| formula | space group | case | functional | remark | result | measured |
|---|---|---|---|---|---|---|
| chalcopyrite-type NaPN2 | - | - | DFT (PBEsol) | - | formation energy -0.7 eV per atom | - |
| monoclinic ordered Ge0.5Si0.5O2 | P21 | (001) surface plane, thickness t = 7.0 Å | DFT (PBEsol) | - | E_surf 1.6 J/m² | - |
| orthorhombic ScHO2 | Cmc21 | two-dimensional crystal, 2 layers thick | DFT-LDA | - | E_vac − E_VBM 5.6 eV | - |
| cubic ordered Hf0.75Zr0.25N | Pm-3m | - | DFT (PBEsol) | - | formation energy -2.0 eV per atom | - |
| hexagonal SiPb | P63mc | Sb substitutional on Pb, substituted fraction x = 1/18 | revTPSS | - | density of states within about 0.4 eV of the Fermi energy 0.186 states/eV per atom | - |
| rhombohedral Ca2Pt3O8 | R-3m | neutral vacant Ca site, 26 atoms/cell | DFT (PBE) | doubtful | total magnetization of the cell 0.001 μB | - |
| triclinic Re3Se4Cl | P-1 | two-dimensional crystal, 1-layer slab | PET-MAD-S 1.6+D3(BJ) (machine-learned potential) | - | cleavage energy 0.4 J/m² | - |
| hexagonal ThRhAl | P-62m | - | DFT (PBEsol) | - | C33 204.4 GPa; C44 57.82 GPa; ν_H 0.340; longitudinal wave velocity of the polycrystalline aggregate 4.344 km/s; transverse sound velocity v_t of the polycrystalline aggregate 2.137 km/s; Debye temperature from elastic constants 263.3 K | - |
| rhombohedral Bi2GaAlO6 | R3 | Sn substitutional on Bi (site 1 of 2), substituted fraction x = 1/8 | optB88-vdW | doubtful: it includes the strain energy of another functional's geometry | substitutional energy 0.5 eV | - |
| PdPb2 | I4/mcm | - | DFT (PBE) | - | a 7.023 angstrom; unit-cell edge length c 5.925 angstrom | a = 6.849, c = 5.833 Å (CuAl2 type, X-ray diffraction) |
| orthorhombic CdMg3SeTeS2 | Pmm2 | - | DFT (PBEsol) | - | mean electronic dielectric constant ε_∞ 5.258; directionally averaged long-wavelength refractive index 2.293 | - |
| In | Im-3m | (110) surface, 13.5 Å film | MS2 | doubtful: it includes the strain energy of another functional's geometry | E_surf 0.5 J/m² | In (phase not stated): mean surface energy 0.674 J/m² (high temperature, printed temperature unit doubtful) |
| PdNiSi2 | P21 | (100) surface, 13.6 Å film | DFT (PBEsol) | - | work function φ 4.9 eV | - |
| monoclinic MgCd4ZnO6 | Cm | - | MACE-MPA-0 (machine-learned potential) | - | formation energy -1.4 eV per atom | - |
| trigonal In2GaAl3N6 | P3m1 | Ge substitutional on N (site 6 of 6), substituted fraction x = 1/18 | r2SCANh | - | calculated widest gap in the density of states around E_F 0.755 eV; calculated E_gap (HOMO-LUMO) 0.000 eV; total magnetization of the cell 1 μB; largest on-site spin moment 0.213 μB | - |
| Li8Ag4Bi3Sb | P-43m | - | MACE-MPA-0 (machine-learned potential) | - | V/N 19 Å^3/atom | - |
| tetragonal LaIrNiAs2 | P4/nmm | - | DFT (PBE) | - | a 4.350 angstrom; unit-cell edge length c 9.743 angstrom; theoretical density 9.719 g/cm³; mean NN distance 2.623 angstrom; smallest interatomic separation 2.477 angstrom | - |
| rhombohedral YAl3O6 | R3 | - | HSE06@PBE | - | calculated widest gap in the density of states around E_F 7.116 eV; calculated E_gap (HOMO-LUMO) 7.116 eV | - |
| galena (lead(II) sulfide) | Fm-3m | (110) surface plane, thickness t = 10.4 Å | DFT (PBEsol) | - | E_surf 0.5 J/m² | - |
| Ge2SiC | R3m | (11-20) surface, 5.3 Å film | rSCAN | doubtful | density of states within about 0.2 eV of the Fermi energy 0.120 states/eV per atom | - |
| monoclinic ordered Hf0.5Zr0.5O2 | P21 | (001) surface plane, thickness t = 5.2 Å | DFT (PBEsol) | - | electron affinity 1.6 eV | - |
| t-hafnia | - | (100) surface plane, thickness t = 3.6 Å | DFT (PBEsol) | - | electron affinity 2.4 eV | HfO2 (phase not stated): electron affinity 2.5 eV |
| rhombohedral Sc2ZnO4 | R3m | Ca substitutional on Sc (6-fold site), substituted fraction x = 1/8 | DFT (PBEsol) | - | calculated widest gap in the density of states around E_F 2.831 eV; calculated E_gap (HOMO-LUMO) 0.000 eV | - |
| FeB4 | Pnnm | C substituting for B (7-fold site), 6.25% C | DFT (PBEsol) | - | density of states within about 0.4 eV of the Fermi energy 0.374 states/eV per atom | - |
| thorium mononitride | - | film, in (001) orientation,, film thickness ~13 Å | r2SCAN meta-GGA | - | density of states within about 0.2 eV of the Fermi energy 0.422 states/eV per atom | - |
| HfSSe | C2/m | sheet, 3 layers | PBE+D3(BJ) | - | calculated minimum vertical band gap 0.517 eV | - |
| orthorhombic SrBiO2I | Cmcm | (100) surface plane, thickness t = 5.9 Å | HSEsol | - | calculated minimum vertical band gap 3.616 eV | - |
| rhombohedral TiAlO3 | R3c | - | BLYP | doubtful: it includes the strain energy of another functional's geometry | ΔH_mix relative to Al2O3 (R-3c) and Ti2O3 (R-3c) 114.4 meV per atom | - |
| rhombohedral ordered HgS0.6Te0.4 | R3m | (11-20) surface plane, thickness t = 6.6 Å | r2SCAN meta-GGA | - | mean NN distance 2.565 angstrom; extent of the slab's atomic coordinates along the surface normal 5.063 angstrom; smallest interatomic separation 2.459 angstrom | - |
| orthorhombic TaNbAsP | Imm2 | (100) surface plane, thickness t = 8.4 Å | revPBE | - | work function φ 4.6 eV | - |
| orthorhombic PtPdZn2 | Cmcm | (001) surface plane, thickness t = 8.1 Å | DFT (PBE) | - | calculated band gap 0.0 eV | - |
| monoclinic BiSbSeTe2 | C2/m | two-dimensional crystal, 1-layer slab | DFT-LDA | - | electron affinity 4.7 eV | - |